Calculated properties

crystal; space group; case; method; remark; bulk modulus K [GPa]
Pb3CdSe4; I4/mmm, no. 139; -; GFN1-xTB (tight binding); -; 79
ZnHg4Se2Te3; I-4m2, no. 119; keeping the CdHg4Se2Te3 lattice; DFT (PBEsol); -; 38
Ti2Ni12Si7; P-3, no. 147; -; MACE-MPA-0 (machine-learned potential); -; 157
BaGaO3; Pm-3m, no. 221; -; DFT-LDA; -; 153
MgSnH6; P312, no. 149; -; DFT (PBEsol); -; 32
CrMoPAs3; Cm, no. 8; -; PET-OMat-S (machine-learned potential); -; 125
In2Al2PSb3; R3m, no. 160; -; PET-OMAD-S (machine-learned potential); -; 50
Rb2CdZnF6; Fm-3m, no. 225; -; PET-MAD-S 1.6 (machine-learned potential); -; 72
TiRh2Al; Fm-3m, no. 225; keeping the TiCo2Al lattice; r2SCAN meta-GGA; -; 376
InGaSSe; P63mc, no. 186; -; MACE-MPA-0+D3(BJ) (machine-learned potential); -; 29
Ru3Pt; Imm2; -; r2SCAN meta-GGA; -; 322
Hf2Co2Cu; P4/mbm, no. 127; -; r2SCAN meta-GGA; -; 159
Lu6TeO12; R-3, no. 148; keeping the Bi6TeO12 lattice; SevenNet-l3i5 (machine-learned potential); -; 39
Ga3Al5N7P; P3m1; -; PET-MAD-S 1.6 (machine-learned potential); -; 171
Fe2MnB2; P4/mbm, no. 127; -; SevenNet-0 (machine-learned potential); doubtful: it relaxed to a cell whose proportions differ from the given one's by over 8%; 241
CsTlAg2Br4; I222, no. 23; -; HSE06 hybrid DFT; doubtful: this method may have relaxed the cell to another structure than the given one; 7
ε-TiO; -; -; MACE-MPA-0 (machine-learned potential); -; 180
Cu2Si2PBi3; C2, no. 5; -; PET-MAD-S 1.6 (machine-learned potential); -; 54
Fe2NiPt; P4/mmm, no. 123; -; EAM (force field); -; 173
ZrTaW2C4; C2/m; -; MACE-MPA-0 (machine-learned potential); -; 282
MnAu5Sb; P4/mmm, no. 123; -; DFT-LDA; -; 135
NbAs6O12; R-3, no. 148; -; SevenNet-l3i5 (machine-learned potential); -; 4
Zr2Fe3Co; P63/mmc, no. 194; -; MACE-MPA-0 (machine-learned potential); -; 147
GeSi5; R32, no. 155; -; r2SCAN meta-GGA; -; 93
Cu3IrZn8; Pm-3m, no. 221; -; PET-OMat-S (machine-learned potential); -; 74
Pb2IrBiO6; R-3, no. 148; -; r2SCAN meta-GGA; -; 119
Fe6CoNi5; P2/m, no. 10; -; EAM (force field); -; 139
cubic CsHgCl3; Pm-3m, no. 221; -; r2SCAN meta-GGA; -; 34
YNi2TaO6; R3, no. 146; keeping the ScNi2TaO6 lattice; r2SCAN meta-GGA; -; 209
Ni5BiIn9; P31m; -; DFT (PBEsol); -; 84
Zr2N2BrI; Pmm2, no. 25; -; rev-vdW-DF2; -; 39
Fe3Ge; Pm-3m, no. 221; -; DFT (PBEsol); -; 211